First-principles data

YSc2InAlN5 (space group No. 44) by SevenNet-l3i5 (machine-learned potential) (remark: doubtful: the cell and its end members may not have kept one structure) => enthalpy of mixing ΔH_mix from the Imm2 end members Sc3InAlN5 and Y3InAlN5 2.35 meV/atom